Simulation summary

* Mg7ScRh2Ag6 (I4mm): HSE06 volume 17.7 Å³/atom